Computed values

Within hybrid DFT (HSE06), the Ag interstitial in triclinic Ge$_{4}$S$_{3}$Se [#2] (alloy with an ordered atomic arrangement) is found to have a d$_{min}$(Ag–Ge), q = +1 of 2.48 Å and a d$_{min}$(Ag–Ge), q = -1 of 2.48 Å.